Computed values

Task: estimate the r²SCAN result for a Ga atom (bonded to 4 O; 2.59 Å from the defect) at interstitial H (charge -1; as a hydroxyl; nearest metals Zn at 2.3 Å, Ga at 2.3 Å, Ga at 2.5 Å, Ga at 2.6 Å and Zn at 2.9 Å) in a-InGaZnO4 (remark: not checked against measurements; a learned potential made the glass; it may ionize in a larger cell; metals trap two of the electrons, and in HSE06 such forms are almost never as stable as charge +1; without the cell's charged background, about 0.2 eV higher per unit of positive charge; with the core hole its sign may differ).
Answer: initial-state Ga 1s binding-energy shift (relative to its element's mean in the defect-free film) -0.06 eV and initial-state Ga 1s binding-energy shift (relative to the same atom without the defect) -0.03 eV